hafnium germanate [I4₁/amd, No. 141] by DFT-LDA -> mean electron mass 0.45 electron masses